Computed values

formula; system; functional; remark; result
bond scission of adsorbed CH₂NH₂ that gives CHNH₂* and H* on copper (111); -; harmonic transition-state theory on rev-vdW-DF2; this method missed its lab check on barriers; "log10(k1/s⁻¹), forward step, T = 200 °C 4.2; log10(k1/s⁻¹), forward step, T = 300 °C 5.9; log10(k1/s⁻¹), forward step, T = 400 °C 7.0; log10 of the backward rate constant in site⁻¹ s⁻¹ at 300 °C and unit coverages 8.6"
slab model of the antipolar orthorhombic Pbca ZrO₂ (010) surface (free-standing, 6 cation layers); indexed with a = 10.1 Å, b = 5.3 Å, c = 5.1 Å, clean slab biaxially strained by +1.5%; one-shot HSE06 on r2SCAN+rVV10 orbitals and geometries; not checked against measurements; "E_surf (mean of both faces, relative to the equally strained crystal) 1.41 J/m²; energy difference ΔE relative to the undeformed monoclinic (P21/c) bulk crystal 461.5 meV per cation; total energy of the uncleaved crystal at matching strain relative to that of undeformed monoclinic bulk (space group P21/c) 75.0 meV per cation"